DFT results

bare Si(100), with buckled dimers (p(2×2)), Cl atom (in Cl4Ta; bonded to Ta; one of 3 alike) of reacted TaCl5 (split into Cl4Ta (on Si) and Cl (on Si)), coverage 0.85 per nm²; PBEsol ΔSCF on r²SCAN+rVV10 geometries (remark: not checked against measurements; other products may be lower; less sure, as electrons probably drifted into a level that the hole pulls down); core-level Cl 2p3/2 binding-energy shift relative to Cl bonded to Ta in gaseous TaCl$_{5}$, a mean over 5 such atoms: -1.92 eV
bare monoclinic HfO2(-111), Cl atom (in Cl3Zr; bonded to Zr, and to Hf of the surface; one of 2 alike) of the adsorbed product of the step ZrCl4 → ZrCl3* + Cl*, coverage 0.76 per nm²; r²SCAN ΔSCF on r²SCAN+rVV10 geometries (remark: not checked against measurements; the product may have lower forms); chemical shift ΔE$_{b}$ of the chlorine 2p3/2 binding energy relative to chlorine bonded to zirconium in ZrCl$_{4}$ vapour: -1.54 eV; initial-state contribution to the Cl 2p3/2 core-level shift relative to Cl bonded to Zr in gas-phase ZrCl$_{4}$: -0.28 eV; final-state effect on the Cl 2p3/2 core-electron binding energy shift from Cl bonded to Zr in gaseous ZrCl$_{4}$: -1.26 eV
TiO$_{2}$(101) (anatase, clean surface), Cl atom (bonded to Mo; one of 2 alike) of intact adsorbed MoOCl4, coverage 0.86 per nm²; PBEsol ΔSCF on r²SCAN+rVV10 geometries (remark: not checked against measurements; partly dissociated, with a bond stretched by over 18%; at best metastable, as a reacted form is lower; less sure, as electrons probably drifted into a level that the hole pulls down); chemical shift ΔE$_{b}$ of the chlorine 2p3/2 binding energy relative to chlorine bonded to molybdenum in MoOCl$_{4}$ vapour: -1.85 eV
dried a-SiO$_{2}$ slab with a free OH coverage of 1.4 nm⁻² and strained Si exposed at the surface, Cl atom (bonded to Ta; one of 5 alike) of intact adsorbed TaCl5, coverage 0.69 per nm²; PBEsol ΔSCF on r²SCAN+rVV10 geometries (remark: not checked against measurements; one small patch, and a learned potential made the glass; the surface is metastable, as it has a lower form; at best metastable, as a reacted form is lower; a bond of the surface opens); core-level Cl 2p3/2 binding-energy shift relative to Cl bonded to Ta in gaseous TaCl$_{5}$, a mean over 5 such atoms: -2.79 eV
bare non-crystalline Al$_{2}$O$_{3}$, Cl atom (bonded to Al, and to Al of the surface; Cl-Al 2.28 Å, Cl-surface Al 2.29 Å) of intact adsorbed AlCl3, coverage 0.90 per nm²; PBEsol ΔSCF on r²SCAN+rVV10 geometries (remark: not checked against measurements; one small patch, and a learned potential made the glass; partly dissociated, with a bond stretched by over 18%; a bond of the surface opens); chemical shift ΔE$_{b}$ of the chlorine 2p3/2 binding energy relative to chlorine bonded to aluminum in AlCl$_{3}$ vapour: -0.53 eV